Calculated properties

We ran r2SCAN on HSE06 geometries on a nearest-neighbor V_O–Ga_Zr pair in monoclinic ZrO2 [P21/c] (charge +2, spin 1/2, on the O site with 3 Zr at a mean 2.09 Å, about C1 symmetry, nucleus: Zr with 7 O at 2.04 to 2.30 Å, 4.47 Å from the atom with the most spin) (remark: the isotropic part is numerically unsure by about 3 MHz; the isotropic part lacks core polarization; in a test radical the isotropic part was over 25% off the all-electron value) and found that its isotropic hyperfine parameter a for zirconium-91 is -1.81 MHz.